PBEsol run on LaAsO3 (space group R3m) finished: static k value = 8
PBEsol run on LiGaC₄N₄ (space group P4̄3m, no. 215) finished: static k value = 3
PBEsol run on MgCN2 (space group I-42d) finished: static k value = 6
PBEsol run on KSbF₆ (space group Fm3̄m, no. 225), ε_[001] = +0.5%, uniaxial finished: static k value = 3
LDA run on Ca₂TeF₂ (space group P3̄m1, no. 164) (remark: doubtful) finished: static k value = 11
PBEsol run on Li4UO5 (space group I4/m), +1.5% biaxial strain in the (001) plane finished: static k value = 17
PBEsol run on Li₂SiO₃ (space group Cmc2₁, no. 36), +3.6% strain along [010], no Poisson relaxation finished: static k value = 7; vs observed: unstrained Li2SiO3 (Cmc21): static permittivity 6.7 (1 kHz to 10 MHz)
PBEsol run on Ca₂SbI (space group P3m1, no. 156) finished: static k value = 10
PBEsol run on Rb₃AlF₆ (space group I4/m, no. 87) finished: static k value = 8
PBEsol run on Na2ZrTeO6 (space group R-3) finished: static k value = 26
PBEsol run on YGeTaO6 (space group P42nm) finished: static k value = 30
PBEsol run on Ba₂MgSO₆ (space group Fm3̄m, no. 225), same cell size and shape as Sr₂MgSO₆ finished: static k value = 13